Crystal	System	Method	Remark	Result
an O vacancy with 2 N in place of 2 O beside it near the interface of orthorhombic HfO2(100) on amorphous SiO2	0.3 Å into the orthorhombic HfO2 from interface 1	r²SCAN	one site in one model; the defect moves or rebonds away from this site; includes a wider rearrangement of the stack; the same calculation in HSE06 missed its lab check	E_t − E_V (+3/0, o-HfO₂) 0.99 eV; E_t − E_V (0/-2, o-HfO₂) 4.41 eV
an O vacancy near the interface of orthorhombic HfO2(100) on amorphous Al2O3	2.1 Å into the orthorhombic HfO2 from interface 2, at a site bonded to 3 Hf	r²SCAN	one site in one model; a metastable level in HSE06; the same calculation in HSE06 missed its lab check	E_t − E_V (0/-1, o-HfO₂) 4.52 eV; E_t − E_V (-1/-2, o-HfO₂) 4.34 eV